1. bare Co(0001), Cl atom (in ClGa; bonded to Ga) of reacted GaCl3 (split into ClGa (on Co) and 2 × Cl (on Co)), coverage 1.19 per nm²: r²SCAN+rVV10 (remark: other products may be lower) bonded Cl–Ga distance 2.12 angstrom, perpendicular height above the outermost heavy atom of the adsorbate-free substrate 4.1 angstrom
2. clean GaAs(110) slab, Cl atom (bonded to Ga of the surface) of reacted SiHCl3 (split into Cl2HSi (on As) and Cl (on Ga)), coverage 0.74 per nm²: r²SCAN+rVV10 (remark: other products may be lower) bond length between adsorbate Cl and surface Ga 2.18 angstrom, perpendicular height above the outermost heavy atom of the adsorbate-free substrate 1.6 angstrom
3. 0.25 ML O(fcc)/Ir(111)-(2×2), Cl atom (bonded to Ga, and to Ir of the surface) of intact adsorbed GaCl3, coverage 0.98 per nm²: r²SCAN+rVV10 (remark: at best metastable, as a reacted form is lower) bonded Cl–Ga distance 2.30 angstrom, bond length between adsorbate Cl and surface Ir 2.44 angstrom, perpendicular height above the outermost heavy atom of the adsorbate-free substrate 1.2 angstrom